According to r²SCAN with the gap of HSE06, with independent particles, GaAl2N3 [Cm] has a largest principal refractive index at 532 nm of 2.14.
According to r²SCAN with the gap of HSE06, with independent particles, GaGeO<sub>3</sub> [No. 162] has a largest principal refractive index at 532 nm of 1.96.
At the r²SCAN with the gap of HSE06, with independent particles level, alpha-LiSiON shows a largest principal refractive index at 532 nm of 1.81.